{"formula": "MoS₂Te₂Ti", "sg": "P3m1, #156", "xc": "PBEsol+DMFT", "calculated band gap [eV]": 0.00}